InP, Ni interstitial, charge state q = 0; HSE; d(Ni–P) for the 3 closest P atoms: 2.36 Å; d(Ni–In) for the 3 closest In atoms: 2.63 Å